First-principles data

crystal	symmetry	system	theory	remark	highest optical phonon frequency at Γ [cm-1]
FePt2Ni	P4/mmm	-2.25% uniaxial strain along [001], other dimensions held	MACE-MPA-0 (machine-learned potential)	without LO-TO splitting	225
trigonal WNbSSe₃	P3m1, No. 156	-	r2SCAN+D3(BJ)	without LO-TO splitting	404
tetragonal SnZrO₄	I4₁md, No. 109	-	DFT-HSE06	without LO-TO splitting	782
orthorhombic AgBC₄P₂N₂	Cmm2, No. 35	-	DFT-PBEsol	without LO-TO splitting	2261